First-principles data

According to r2SCAN on HSE06 geometries, Hf on Al's site next to a vacancy of O in alpha-Al2O3 in R-3c (charge -1, spin 1, about C1 symmetry, nucleus: O with 4 Al at 1.82 to 2.07 Å, 3.05 Å from the atom with the most spin) (remark: the ground state is unsure) has a quadrupole coupling eQVzz/h of ¹⁷O of 2.48 MHz and a net spin on the atom (in its Voronoi cell) of 0.069 electrons.

According to PBEsol on HSE06 geometries, Sb on Ge's site next to a vacancy of Ge in rutile GeO2 in P42/mnm (charge -2, spin 1/2, about C1 symmetry, nucleus: O with 2 Ge at 1.77 to 1.78 Å, 2.94 Å from the atom with the most spin) (remark: the sign means little, as η is near 1) has a quadrupole coupling eQVzz/h of ¹⁷O of -6.19 MHz.

According to r2SCAN on HSE06 geometries, a carbon substitutional on oxygen next to a lanthanum substitutional on hafnium in ferroelectric orthorhombic hafnium oxide (charge 0, spin 1/2, on the O site with 4 Hf at a mean 2.18 Å, about C1 symmetry, nucleus: O with 4 Hf at 2.13 to 2.40 Å, 2.52 Å from the atom with the most spin) (remark: the electron may be partly the host's own) has a quadrupole coupling eQVzz/h of ¹⁷O of -1.02 MHz and a net spin on the atom (in its Voronoi cell) of 0.050 electrons.

At the PBEsol on HSE06 geometries level, an iridium substitutional on zinc in zinc oxide (ZnO) (charge +1, spin 1, about Cs symmetry, nucleus: O with 3 Zn at 1.96 to 2.04 Å and 1 Ir at 2.01 Å, 2.01 Å from the atom with the most spin, mean of 2 alike) (remark: the sign means little, as η is near 1) shows a quadrupole coupling eQVzz/h of ¹⁷O of -3.11 MHz.

According to r2SCAN on HSE06 geometries, a chlorine substitutional on oxygen next to a silicon substitutional on zirconium in monoclinic zirconia (charge 0, spin 1/2, on the O site with 3 Zr at a mean 2.09 Å, about C1 symmetry, nucleus: O with 4 Zr at 2.12 to 2.31 Å, 2.12 Å from the atom with the most spin) (remark: this charge is never the stable one) has a quadrupole coupling eQVzz/h of ¹⁷O of 0.29 MHz and a net spin on the atom (in its Voronoi cell) of 0.068 electrons.

At the PBEsol on HSE06 geometries level, P on Si's site next to P on Si's site in ZrSiO4 in I41/amd (charge +1, spin 1/2, about Cs symmetry, nucleus: O with 1 Si at 1.61 Å and 2 Zr at 2.18 to 2.21 Å, 2.18 Å from the atom with the most spin) (remark: this charge is never the stable one; the sign means little, as η is near 1) shows a quadrupole coupling eQVzz/h of ¹⁷O of 2.43 MHz.

At the r2SCAN on HSE06 geometries level, a vanadium substitutional on hafnium in hafnon (hafnium silicate) (charge -1, spin 1, about Cs symmetry, nucleus: O with 1 Si at 1.62 Å, 1 V at 2.01 Å and 1 Hf at 2.20 Å, 2.01 Å from the atom with the most spin) shows a quadrupole coupling eQVzz/h of ¹⁷O of 2.91 MHz and a net spin on the atom (in its Voronoi cell) of 0.031 electrons.

According to r2SCAN on HSE06 geometries, Ca on Ga's site next to Li on Ga's site in β-Ga2O3 in C2/m (charge 0, spin 1/2, on the Ga site with 4 O at a mean 1.84 Å and the Ga site with 6 O at a mean 2.00 Å, about C1 symmetry, nucleus: O with 1 O at 1.31 Å, 1 Li at 1.92 Å and 1 Ga at 2.00 Å, 1.31 Å from the atom with the most spin) has a quadrupole coupling eQVzz/h of ¹⁷O of -14.4 MHz and a net spin on the atom (in its Voronoi cell) of 0.417 electrons.

According to r2SCAN on HSE06 geometries, an iridium substitutional on titanium in rutile titanium dioxide in P42/mnm (charge +1, spin 1, about D2h symmetry, nucleus: O with 3 Ti at 1.88 to 1.99 Å, 5.39 Å from the atom with the most spin, mean of 4 alike) (remark: the sign means little, as η is near 1) has a quadrupole coupling eQVzz/h of ¹⁷O of 1.41 MHz.

At the r2SCAN on HSE06 geometries level, S on O's site next to a vacancy of O in α-quartz SiO2 in P3221 (charge -1, spin 1/2, about C1 symmetry, nucleus: O with 2 Si at 1.60 to 1.69 Å, 1.69 Å from the atom with the most spin) (remark: a lower, rearranged state exists) shows a quadrupole coupling eQVzz/h of ¹⁷O of -3.79 MHz and a net spin on the atom (in its Voronoi cell) of 0.089 electrons.

According to r2SCAN on HSE06 geometries, a silver substitutional on magnesium in magnesium oxide (MgO) (charge 0, spin 1/2, about D4h symmetry, nucleus: O with 5 Mg at 2.09 to 2.13 Å and 1 Ag at 2.14 Å, 2.14 Å from the atom with the most spin, mean of 2 alike) has a quadrupole coupling eQVzz/h of ¹⁷O of -3.90 MHz and a net spin on the atom (in its Voronoi cell) of 0.158 electrons.

At the r2SCAN on HSE06 geometries level, C on O's site next to F on O's site in HfZrO4 in Pc (polar orthorhombic phase, Hf and Zr in alternate (001) planes, charge -2, spin 1/2, on the O site with 1 Hf and 2 Zr at a mean 2.11 Å and the O site with 2 Hf and 2 Zr at a mean 2.19 Å, about C1 symmetry, nucleus: O with 2 Hf at 2.13 to 2.18 Å and 2 Zr at 2.14 to 2.18 Å, 2.18 Å from the atom with the most spin) shows a quadrupole coupling eQVzz/h of ¹⁷O of -0.90 MHz and a net spin on the atom (in its Voronoi cell) of 0.079 electrons.

According to r2SCAN on HSE06 geometries, a bismuth substitutional on indium in bixbyite indium oxide (charge +1, spin 1/2, on the In site with 6 O at a mean 2.19 Å, about C2 symmetry, nucleus: O with 1 Bi at 2.17 Å and 3 In at 2.21 to 2.26 Å, 2.17 Å from the atom with the most spin, mean of 2 alike) has a quadrupole coupling eQVzz/h of ¹⁷O of -2.80 MHz and a net spin on the atom (in its Voronoi cell) of 0.130 electrons.

According to r2SCAN on HSE06 geometries, Co on Ti's site in tetragonal SrTiO3 in I4/mcm (charge -1, spin 2, about C1 symmetry, nucleus: O with 1 Ti at 1.87 Å, 1 Co at 2.01 Å and 4 Sr at 2.68 to 2.80 Å, 2.01 Å from the atom with the most spin, mean of 4 alike) (remark: the ground state is unsure; some of the distortion may be the host's own) has a quadrupole coupling eQVzz/h of ¹⁷O of -1.65 MHz and a net spin on the atom (in its Voronoi cell) of 0.090 electrons.

According to r2SCAN on HSE06 geometries, a bismuth substitutional on yttrium in cubic yttrium oxide (charge -1, spin 1/2, on the Y site with 6 O at a mean 2.28 Å, about C3 symmetry, nucleus: O with 4 Y at 2.25 to 2.31 Å, 3.96 Å from the atom with the most spin, mean of 3 alike) (remark: this charge is never the stable one) has a quadrupole coupling eQVzz/h of ¹⁷O of -0.83 MHz and a net spin on the atom (in its Voronoi cell) of 0.033 electrons.